First-principles data

Compound & Symmetry & Method & Compression modulus [GPa] \\
\hline
ScNb$_{4}$Ru$_{5}$ & P4/mmm, #123 & r²SCAN & 219 \\
Y$_{5}$Te$_{3}$ & P6$_{3}$/mcm, #193 & r2SCAN+rVV10 & 69 \\